formula  symmetry  case  method  remark  result
SiCl4 adsorbed on H-terminated Si(111), with one H on each top Si atom  -  coverage 0.87 per nm², intact  HSE06-D3//r2SCAN+rVV10  not checked against measurements  energy of adsorption, negative when adsorption is favorable -0.41 eV
InGaZnO4  P2/m, No. 10  nitrogen–aluminum defect pair (N_O–Al_Ga), with its cations ordered, in its lowest form at each charge  DFT-HSE06  the pair may not be bound; the supercell may bias an open shell's anisotropy; its two charges lie on unlike sites or axes; not checked against measurements  (0/-1) charge transition level above the VBM at -1.5% hydrostatic volume change 2.252 eV; (0/-1) charge transition level above the VBM at +1.5% hydrostatic volume change 2.277 eV; ε(0/-1) − E_VBM at -2% biaxial (001) strain 2.320 eV; ε(0/-1) − E_VBM at +2% biaxial (001) strain 2.192 eV; ε(0/-1) − E_VBM under [100] uniaxial stress at -1% strain 2.268 eV; ε(0/-1) − E_VBM under [100] uniaxial stress at +1% strain 2.263 eV
zinc-blende AlAs  F-43m, No. 216  hydrogen interstitial, charge +1, no free-carrier scattering, 1e20 defects/cm³, 300 K, relaxation-time approximation  HSE06 (partly with r2SCAN force constants) + T-matrix and Boltzmann transport  the same calculation in r2SCAN missed its lab check on dopants that give free carriers; the defect's scattering is probably a little low; rough, as an atom is too loosely held to be harmonic  phonon frequency f_50 at 50% of the accumulated κph 2.7 THz; MFP at the 50% point of the phonon thermal conductivity accumulation function 94 nm
amorphous HfO2 with 6.7 OH per 100 Å² of surface  -  bis(ethylcyclopentadienyl)ruthenium adsorbed on a full inhibitor layer of acetic acid (bound by AcOH + OH* → C2H3O2* + H2O; 6.7 per nm²), 1.19 nm² cell  transition-state theory on ωB97M-V//r2SCAN+rVV10  not checked against measurements; one patch of a glass that a learned potential made; with estimated vibrations  Arrhenius E_des for intact molecular desorption at 250 °C 0.75 eV; log10 of the rate coefficient for molecular desorption in s⁻¹ at 150 °C 9.3; log10 of the rate coefficient for molecular desorption in s⁻¹ at 250 °C 11.0; log10 of the rate coefficient for molecular desorption in s⁻¹ at 350 °C 12.1
α-PbO2 phase of TiO2 with 1 Ca substituting for Ti and 2 F for O per 8-formula-unit cell  -  lowest arrangement found, stress-free  DFT (LDA)  the same calculation in r2SCAN+rVV10 missed its lab check; these methods wrongly put other TiO2 phases below rutile; the α-PbO2-type cell's phonons weren't tested  total-energy difference (this phase minus rutile) -26.9 meV per formula unit
reaction AlH2(dmap)* → AlH2* + dmap* on Al-terminated θ-CuAl2(001)  -  dmap: 1-dimethylamino-2-propoxide  r2SCAN+rVV10//rev-vdW-DF2  this method puts whole depositions too far uphill  ΔrE for separately adsorbed species 0.22 eV
amorphous SiO2 with 4.1 OH per nm²  -  band of the symmetric C-H stretch of CH3 bonded to Si (3 modes per cell) at the reacting site after the step O-H* + SiMe3(OEt) → O-SiMe3* + EtOH, 1.5 nm² cell  rev-vdW-DF2  such values missed their lab check in r2SCAN+rVV10; one small patch, and a learned potential made the glass; the product may have lower forms  intensity-weighted average harmonic wavenumber 2937 cm-1
BN  P6_3mc, No. 186  deformation-type intrinsic stacking fault (I2) on (0001)  PBEsol on r2SCAN geometries  -  −eΔφ across the fault, going toward the cation face (φ = electrostatic potential) -0.083 eV
AlN(10-10), with one F on each top Al and one H on each top N, after replacing 4.3 N per nm² by 3 F each  -  reaction N(surface) + 3 HF(g) → 3 F(surface) + NH3(g), 0.93 nm² cell  rev-vdW-DF2//r2SCAN+rVV10  not checked against measurements; a rebuilt layer, which a real surface needn't reach  mean reaction energy between zero coverage and this coverage -2.66 eV; mean reaction energy between 3.2 nm⁻² and this coverage -3.41 eV
gaseous Ru(C4H6)  -  name: (butadiene)ruthenium  ωB97M-V//ωB97X-D3(BJ)  -  ΔE_elec(triplet − singlet) 0.44 eV
*TiI4 + *H → *TiI3 + *HI over Si-terminated TiSi(210) (cell axes b < c < a)  -  -  harmonic transition-state theory on optB88-vdW//rev-vdW-DF2  the same calculation in rev-vdW-DF2 missed its lab check on barriers; probably too high; no saddle, and the path may rise further  200 °C forward rate constant per site at unit coverages, log10(k/s⁻¹) -5.8; 300 °C forward rate constant per site at unit coverages, log10(k/s⁻¹) -2.3; 400 °C forward rate constant per site at unit coverages, log10(k/s⁻¹) 0.2; log10(k_rev/s⁻¹) at 300 °C, per site at unit coverages 5.3
CsCl-type NiAl(110) with one Ni adatom per surface cell  -  93 Å² surface cell  DFT-r2SCAN  not checked against measurements  fraction of reflected electrons with conserved in-plane wavevector 0.86; electron interband reflection coefficient 0.07
the reaction Ru(hfac)(CO)2* → Ru(CO)2* + hfac* on Ru(0001)  -  hfac: hexafluoroacetylacetonate  harmonic transition-state theory on rev-vdW-DF2  this method missed its lab check on barriers; the saddle has no imaginary mode on a rigid slab; the barrier may be too low, as DFT didn't follow the whole path  log10(kf/s⁻¹) at 200 °C 6.4; log10(kf/s⁻¹) at 300 °C 7.6; log10(kf/s⁻¹) at 400 °C 8.4; log10(k_rev/s⁻¹) at 300 °C, per site at unit coverages 7.7
the gas-phase dissociative ionization e⁻ + V(OiPr) → V + OiPr⁺ (rearranged) + 2 e⁻  -  -  r2SCAN-D4//ωB97X-D3(BJ)  not checked against measurements; a ground state's spin is unsure  thermodynamic threshold (T = 0 K) 10.13 eV
GaAs  F-43m, No. 216  periodically ordered alloy containing 1 C_Ga per 8 Ga lattice sites, neutral Ga7CAs8 cell of symmetry F-43m, in shear on (111) along [11-2], other stresses relaxed  HSE06 on r2SCAN geometries  on a coarse k-mesh that may miss the band edges  HOMO–LUMO gap at the maximum r2SCAN stress (zero if the dopant introduces carriers) 0.00 eV
amorphous oxide with a metal composition of In:Ga:Zn = 2:1:1  -  In atom (bonded to 5 O; to 4 O without the defect; 3.53 Å from the defect) at an O vacancy holding one H (charge +1; as H on metal; the missing O was bonded to 3 In and 1 Zn; nearest metals Zn at 1.9 Å, In at 2.2 Å, In at 2.4 Å, In at 2.6 Å and In at 3.5 Å)  DFT-r2SCAN  such values missed their lab check, which had only other elements; a learned potential made the glass  ¹¹⁵In nuclear quadrupole coupling constant (C_Q) 261 MHz; asymmetry parameter η of the electric field gradient tensor 0.67
W  Im-3m, No. 229  in uniaxial strain normal to (111), lateral lattice held  DFT-r2SCAN  -  E_strain at tensile strain ε = 18% 527.5 meV per atom; E_strain at tensile strain ε = 21% 670.2 meV per atom; E_strain at tensile strain ε = 24% 820.0 meV per atom; E_strain at tensile strain ε = 27% 975.1 meV per atom; E_strain at tensile strain ε = 30% 1133.7 meV per atom; E_strain at tensile strain ε = 33% 1293.9 meV per atom
substrate-free film of 10 cation layers cut parallel to (11-20) from a wurtzite-type GaN crystal (P63mc)  -  with 1 HCl taken up on each face per 29 Å² cell  LDA on r2SCAN+rVV10 geometries  not checked against measurements; sensitive to the arrangement of H  absolute vacuum-level difference between the two surfaces 0.00 eV
amorphous oxide with a metal composition of In:Ga:Zn = 10:1:1  -  O atom (bonded to 2 In and 1 Ga; 3.64 Å from the defect) at an O vacancy holding one H (charge +1; as H on metal; the missing O was bonded to 4 In; nearest metals In at 2.0 Å, In at 2.3 Å, In at 2.6 Å, In at 2.7 Å and Ga at 3.4 Å)  DFT-r2SCAN  such values missed their lab check; a learned potential made the glass  C_Q (e²qQ/h) of ¹⁷O 4.44 MHz; asymmetry parameter η of the electric field gradient tensor 0.48
half-Heusler MgNiSb  -  -  RPBE  not checked against measurements  resistivity–mean free path product, constant-λ approximation 10.8 ×10⁻¹⁶ Ω m²
Ge-doped InGaZnO4 (R3m, 11.1% of Zn sites substituted, 1.4×10²¹ cm⁻³)  -  crystal with Ga and Zn in separate layers, periodic array of neutral dopants, at the undoped r2SCAN lattice, no spin-orbit coupling  LAK on r2SCAN geometries  not checked against measurements  penetration of the Fermi level into the rigid conduction band of the undoped host filled with as many electrons 1.848 eV; Fermi-level DOS of the undoped crystal in the rigid-band approximation (RBA) at the same electron density n 3.1e+21 per eV per cm³
Si substituting for Al at the 180° domain wall on (21-30) in wurtzite AlN  -  an IDB* with a kink every 2½ cells, whose step moves those kinks, charge +1, one defect per 123 Å² of wall  r2SCAN on r2SCAN+rVV10 geometries  not checked against measurements  Eb of the pristine domain wall (same wall area) 1.519 eV
HCOOH* → COOH* + H* on Mo(110) already carrying 5.3 × 10¹⁴ Br adatoms/cm²  -  1.12 nm² cell  RPBE//rev-vdW-DF2  the barrier may be too high, as the path starts above the reactants' lowest state; the layer rearranges into a higher form than its reference, and a lower one may exist  transition-state destabilization relative to the clean surface, both energies referenced to the gas (positive = less stable) 0.83 eV
bilayer PtS2 in antiparallel alignment as it slides from the AbC AcB to the AbC BaC configuration  -  under a vertical pressure of 1 GPa, sites lettered from the bottom, anions in capitals  r2SCAN+rVV10  this method missed its lab check  Frenkel–Kontorova soliton width for a shear wall 2.79 nm